Compound & System & Theory & Remark & Energy change on ligand uptake [eV] \\
\hline
LiF(100) & reaction Li* + NMe3(g) → Li(NMe3)* at a top Li atom (originally bonded to 5 F), 1.18 nm² cell & RPBE//r2SCAN+rVV10 & not checked against measurements & 0.11 \\
LaF$_3$ (0001) & reaction La* + F* + HI(g) → LaI* + HF(g) at a top La atom (originally bonded to 9 F), surface area of 1.33 nm² per cell & RPBE//r2SCAN+rVV10 & not checked against measurements & 0.18 \\
YF$_3$ (010) & reaction YH* + F* + H2(g) → YH2* + HF(g) at a top Y atom (originally bonded to 8 F), surface area of 1.66 nm² per cell & rev-vdW-DF2//r2SCAN+rVV10 & not checked against measurements & 2.22 \\
bare anatase TiO$_2$(101) & reaction Ti(hfac)* + Hhfac(g) → Ti(hfac)2* + H* (on O) at a top Ti atom (originally bonded to 5 O), surface area of 1.55 nm² per cell & ωB97M-V//r2SCAN+rVV10 & not checked against measurements; a state may be metastable; crowded by its periodic images & -0.45 \\
HfF$_4$ (100) & reaction Hf(HCOO)3* + F* + HCOOH(g) → Hf(HCOO)4* + HF(g) at a top Hf atom (originally bonded to 6 F), surface area of 1.52 nm² per cell & RPBE//r2SCAN+rVV10 & not checked against measurements; a state may be metastable & 1.35 \\
ZnF$_2$ (110) & reaction ZnI* + F* + SiI4(g) → ZnI2* + SiFI3(g) at a top Zn atom (originally bonded to 5 F), surface area of 1.65 nm² per cell & ωB97M-V//r2SCAN+rVV10 & not checked against measurements; a state may be metastable & -0.77 \\
Cl-covered monoclinic HfO$_2$($\bar{1}$11), 9.2 Cl atoms/nm² & reaction Hf(CH3)* + Cl* + CH4(g) → Hf(CH3)2* + HCl(g) at a top Hf atom (originally bonded to 4 O and 3 Cl), surface area of 1.31 nm² per cell & ωB97M-V//r2SCAN+rVV10 & not checked against measurements; includes the strain of a crowded layer; may include a rearrangement of the surface & 2.11 \\
HfO$_2$($\bar{1}$11) (monoclinic, fluorinated surface, 18.3 F/nm²) & reaction Hf(acac)3* + F* + Hacac(g) → Hf(acac)4* + HF(g) at a top Hf atom (originally bonded to already come out onto the surface, 6.3 Å from its site, and has 6 F), reconstructed surface, 1.31 nm² cell & RPBE//r2SCAN+rVV10 & not checked against measurements; a state may be metastable; crowded by its periodic images; the surface has many rebuilt forms, and lower ones may exist; the surface is metastable, as it has a lower form & 2.21 \\
BaF$_2$ (111) & reaction Ba(acac)* + F* + Sn(acac)2(g) → Ba(acac)2* + SnF(acac)(g) at a top Ba atom (originally bonded to 7 F), surface area of 1.48 nm² per cell & rev-vdW-DF2//r2SCAN+rVV10 & not checked against measurements & 0.00 \\
NiCl$_2$ (10$\bar{1}$4) & reaction Ni* + Cl* + CF3COOH(g) → Ni(CF3COO)* + HCl(g) at a top Ni atom (originally bonded to 5 Cl), surface area of 1.44 nm² per cell & ωB97M-V//r2SCAN+rVV10 & not checked against measurements & 0.26 \\
(100)-oriented β-ZrF$_4$ surface & reaction Zr* + NH3(g) → Zr(NH3)* at a top Zr atom (originally bonded to 6 F), surface area of 1.54 nm² per cell & r2SCAN+rVV10 & not checked against measurements & -1.60 \\
amorphous Al$_2$O$_3$ with 7.2 F/nm² & reaction Al(NMe2)2* + F* + HNMe2(g) → Al(NMe2)3* + HF(g) at a top Al atom (originally bonded to 2 O and 2 F), surface area of 1.11 nm² per cell & HSE06-D3(BJ)//r2SCAN+rVV10 & not checked against measurements; a state may be metastable; one patch of a glass that a learned potential made; the surface is metastable, as it has a lower form & 1.02 \\
Pt(111) with an adatom & reaction PtCl2(NH3)* + NH3(g) → PtCl2(NH3)2* at the added Pt atom (originally bonded to 3 Pt), 1.67 nm² cell & r2SCAN+rVV10 & not checked against measurements; a state may be metastable; its electronic state is in doubt; r2SCAN+rVV10's magnetism here may be an artefact & -0.81 \\
fluorinated β-Ga$_2$O$_3$(010) with 11.6 F/nm² & reaction Ga* + F* + Hacnac(g) → Ga(acnac)* + HF(g) (acnac = 4-iminopent-2-en-2-olate) at a top Ga atom (originally bonded to 3 F and 2 O), surface area of 1.37 nm² per cell & HSE06-D3(BJ)//r2SCAN+rVV10 & not checked against measurements; the surface is metastable, as it has a lower form & -1.40 \\
SnF$_4$ (001) & reaction Sn* + F* + Hhfac(g) → Sn(hfac)* + HF(g) at a top Sn atom (originally bonded to 6 F), surface area of 1.65 nm² per cell & r2SCAN+rVV10 & not checked against measurements & -0.04 \\
clean (0001)-oriented surface of La$_2$O$_3$ in the hexagonal phase & reaction La* + CH3OH(g) → La(OCH3)* + H* (on O) at a top La atom (originally bonded to 6 O), surface area of 1.20 nm² per cell & RPBE//r2SCAN+rVV10 & not checked against measurements & -0.30 \\